Compound & Space group & System & Functional & Remark & Peak thermoelectric power factor per relaxation time at 900 K for a thermopower magnitude of 100 μV/K or more [×10¹⁰ W/(m K² s)] \\
\hline
CaSn4Se5 & Immm & hole-type charge carriers & r²SCAN+SOC & The undoped crystal's own electrons and holes change the coefficient by 10 μV/K or more up to 10¹⁸ per cm³ at 300 K, up to 10¹⁹ at 600 K and up to 10¹⁹ at 900 K, and the second set's often at heavier doping and lower temperature too. Those values hang on the gap, and on giving electrons and holes the same relaxation time. r2SCAN usually makes a gap too narrow. HSE06 gives these bands a gap of 0.23 eV & 35 \\